First-principles data

formula  symmetry  case  method  remark  result
O5Ta2  Pbam  +2.4% shear deformation between [100] and [010]  PET-OMat-S (machine-learned potential)  -  strain energy 0.633 meV atom⁻¹; shearing stress 0.476 GPa
In2SSe  P-6m2  +1.5% equibiaxial strain in (0001)  PBEsol+D3(BJ)  doubtful: it includes the strain energy of another functional's geometry  strain energy 11.39 meV atom⁻¹
Ba2F12GePb  C2/m  -4.5% uniaxial deformation along [010]  PET-MAD-S 1.6 (machine-learned potential)  -  strain energy 5.699 meV atom⁻¹; longitudinal stress in uniaxial tension (+) or compression (−) -2.487 GPa
LiMg7  P-6m2  +1% biaxial strain parallel to (0001), zero out-of-plane strain  CHGNet 0.3.0 (machine-learned potential)  -  strain energy 1.014 meV atom⁻¹; average in-plane stress (tensile positive) 0.709 GPa
θ-Al2O3  C2/m  -1.5% equibiaxial strain in (001)  PBEsol  -  strain energy 4.979 meV atom⁻¹; average in-plane stress (tensile positive) -5.562 GPa
wurtzite InN  P63mc  +1% biaxial strain in the (11-20) plane, other dimensions held  GFN1-xTB (tight binding)  -  strain energy 1.880 meV atom⁻¹; average in-plane stress (tensile positive) 1.696 GPa
GaInN2  P3m1  -0.75% uniaxial deformation along [1-100]  PET-MAD-S 1.6 (machine-learned potential)  -  strain energy 0.528 meV atom⁻¹; longitudinal stress in uniaxial tension (+) or compression (−) -1.589 GPa
GeMoSi3W  Amm2  uniaxial ε_[100] = +3%, ε⊥ = 0  PBE  -  strain energy 15.28 meV atom⁻¹; longitudinal stress in uniaxial tension (+) or compression (−) 11.32 GPa
zinc-blende GaP  F-43m  -3% biaxial strain in the (001) plane  r2SCAN+D4  -  strain energy 18.01 meV atom⁻¹; average in-plane stress (tensile positive) -5.071 GPa
GeO8Si2Sn  Pm  +2% biaxial strain parallel to (001), zero out-of-plane strain  PBEsol  doubtful  strain energy 12.27 meV atom⁻¹
Mg2ScTa  Pmm2  +1% equibiaxial strain in (001)  MACE-MPA-0 (machine-learned potential)  -  strain energy 1.389 meV atom⁻¹; average in-plane stress (tensile positive) 1.072 GPa
Co2InZr2  P4/mbm  -1.5% uniaxial deformation along [100]  SevenNet-l3i5 (machine-learned potential)  -  strain energy 0.720 meV atom⁻¹; longitudinal stress in uniaxial tension (+) or compression (−) -0.891 GPa
In7P5As2  R3m  +1% biaxial strain in the (0001) plane  PBE+D3(BJ)  -  strain energy 2.071 meV atom⁻¹; average in-plane stress (tensile positive) 1.224 GPa
MgSnO2  P21/m  +1.2% shear strain between [001] and [010]  r2SCAN+D3(BJ)  -  strain energy 0.447 meV atom⁻¹; shearing stress 0.761 GPa
HfTiTa2Nb2C6  P3m1  +2.4% uniaxial strain along [0001], other dimensions held  PET-OMat-S (machine-learned potential)  -  strain energy 9.224 meV atom⁻¹; longitudinal stress in uniaxial tension (+) or compression (−) 10.70 GPa
Zn2SeTe  P3m1  -1.5% biaxial strain in the (11-20) plane, other dimensions held  Stillinger-Weber (force field)  -  strain energy 6.569 meV atom⁻¹; average in-plane stress (tensile positive) -2.850 GPa
GePt2SiTi2  P-4m2  -3.6% uniaxial deformation along [100]  AM05  -  strain energy 12.81 meV atom⁻¹; longitudinal stress in uniaxial tension (+) or compression (−) -6.417 GPa
Cu3Ni3Sn2  Pm  +1% uniaxial deformation along [100]  PET-MAD-S 1.6 (machine-learned potential)  -  strain energy 0.385 meV atom⁻¹; longitudinal stress in uniaxial tension (+) or compression (−) 0.905 GPa
Si2TiW  Pmc2_1  +1% uniaxial deformation along [001]  MACE-MPA-0 (machine-learned potential)  doubtful: it relaxed to a cell whose proportions differ from the given one's by over 8%  strain energy 0.507 meV atom⁻¹; longitudinal stress in uniaxial tension (+) or compression (−) 1.179 GPa
Fe3Co2Ni  P-3m1  +2.25% biaxial strain in the (0001) plane, other dimensions held  EAM (force field)  -  strain energy 14.14 meV atom⁻¹; average in-plane stress (tensile positive) 8.379 GPa
S4Se4Sn3Ti  Cm  uniaxial ε_[100] = +3%, ε⊥ = 0  r²SCAN  -  strain energy 5.284 meV atom⁻¹; longitudinal stress in uniaxial tension (+) or compression (−) 2.320 GPa
Sb4SeTe5  R-3m  -2.25% biaxial strain in the (001) plane  PBE+D3(BJ)  -  strain energy 7.484 meV atom⁻¹; average in-plane stress (tensile positive) -1.712 GPa
MgCd4O5  Cm  +2% uniaxial strain along [010]  PET-OMAD-S+D3(BJ) (machine-learned potential)  -  strain energy 0.898 meV atom⁻¹; longitudinal stress in uniaxial tension (+) or compression (−) 0.921 GPa
AlB3Sb4  P-43m  +4.5% shear deformation between [001] and [110]  revTPSS  -  strain energy 8.238 meV atom⁻¹; shearing stress 2.871 GPa